First-principles data

Q: What does RPBE give for the Ir interstitial migrating along the Σ3 (112)[1-10] symmetric tilt boundary of a bicrystal of CsCl-type IrAl (remark: not checked against measurements)?
A: The segregation energy relative to the same defect in bulk IrAl (negative = favourable) is -2.08 eV.

Q: What does r2SCAN meta-GGA give for diffusion of the Al vacancy along the coincidence interface of IrAl(110) with O-terminated α-quartz SiO2(0001) (matched at 10:6 surface cells, rotated by 0°, SiO2 strained by 1.4% and -0.6%) (remark: this method missed its lab check; an idealized interface)?
A: The segregation energy relative to the same defect in bulk IrAl (negative = favourable) is 1.68 eV.